Computed values

Calculations on ZnCd₃Se₂Te₂ [P3m1, No. 156] with PBE yield an average volume per atom of 31.4 A^3/atom. With optB88-vdW, we obtain for TaNbN2 [Pmmn] (at 5 GPa) a calculated band gap Eg of 0.00 eV.